Calculated properties

Within PBEsol, TaSiC$_2$ (space group R3m) is found to have a DOS within ~0.2 eV of E$_F$ of 0.388 states/eV per atom and a Fermi-surface average of v$_F$ of 3.681 10⁵ m/s.

A two-dimensional structure of AlScO$_3$ (aluminum scandium oxide) (space group P3m1) (1 layer) was studied in LDA (remark: doubtful: it includes the strain energy of another functional's geometry), where its E$_f$ equals -3.40 eV/atom.

Within PW91, the (100) face of In$_2$AlN$_3$ (indium aluminum nitride) (space group Cmc2$_1$) (10.2 Å film) (remark: doubtful: it includes the strain energy of another functional's geometry) is found to have a γ$_{surf}$ of 1.50 J m-2.

N$_\text{O}$ in Al$_6$O (aluminum oxide) (space group R$\bar{3}$m) (1 in 4) was studied in HSE06 (remark: doubtful), where its net spin magnetisation per cell equals 0.016 Bohr magnetons and its largest atomic spin magnetic moment equals 0.000 Bohr magnetons.

Within r2SCAN, Mo3WO12 (space group Im-3m) (remark: doubtful) is found to have a direction-averaged hole mass m$_h$ (harmonic mean) of 1.816 m_e.

Within PBEsol, the (010) surface of PtGeO3 (space group Cc) (5.9 Å film) is found to have an average nearest-neighbour interatomic distance of 1.869 Å, a height difference between the highest and lowest nuclei in the film of 4.548 Å and a minimum distance between any two atoms of 1.813 Å.

A two-dimensional structure of ZrHfS$_2$Se$_2$ (space group P2/m) (1 layer) was studied in GLLB-SC, where its CBM effective mass equals 0.42 m_e.

Within r2SCAN, the (11-20) surface of In2CS (space group R3m) (7.7 Å film) is found to have a valence band maximum below the vacuum level of 5.04 eV.